First-principles data

Crystal, Symmetry, Case, Theory, Remark, Result
cubic NbV₄W, F-43m, -, DFT-PBEsol, without LO-TO splitting, highest zone-center phonon 417 cm-1
cubic Cu₄NbRh, F-43m, -, r2SCAN-L, "doubtful: the average over energy may be far from the value at the Fermi level itself, and can even change the other way", density of states within about 0.2 eV of the Fermi level 0.314 states/eV per atom
tetragonal Br₄HgLi₂, I-42m, under 1.5 GPa, r2SCAN+D4, without LO-TO splitting, highest zone-center phonon 358 cm-1
Mg3Pd4Zn2, P-3m1, -, DFT-PBEsol, -, volume 15.0 Å³/atom
orthorhombic BaO₁₀Si₂Sr₅, Fmm2, biaxially strained by -3.6% in the (001) plane, evGW@r2SCAN, -, calculated band gap 6.18 eV
tetragonal Ba₄C₂CuNaO₁₀, I-42m, under 3 GPa, PBEsol+DMFT, -, largest lasting moment of a d shell in the paramagnet 0.014 μB; largest instantaneous moment of a d shell 0.812 μB
IrAgZn4Si2, P-6m2, -, DFT (LDA), -, formation energy -0.04 eV/atom
tetragonal Co₂GaHf, P4/mmm, biaxially strained by -3% in the (001) plane, BLYP, -, density of states within about 0.2 eV of the Fermi level 0.488 states/eV per atom; mean Fermi velocity 3.793 10⁵ m/s